Simulation summary

Ga₂Cu₁₂AuAg (#44)
functional: r2SCAN
remark: doubtful: it includes the strain energy of another functional's geometry
energy of mixing from AuCu6Ga and AgCu6Ga in the P-6m2 structure: -0.039 meV/atom